Calculated properties

## Pb4Sb2Te2S5 (space group R-3m), scheme: MBD-FI, parts: layers
HSE06 without dispersion (on r2SCAN+rVV10's structures) results
HSE06 exfoliation energy without dispersion correction: 0.6 meV/Å²

## monoclinic Ni3(PO4)2·8H2O (space group C2/m), scheme: MBD-FI, parts: layers
HSE06 without dispersion (on r2SCAN+U+rVV10's structures) results
HSE06 exfoliation energy without dispersion correction: 27.7 meV/Å²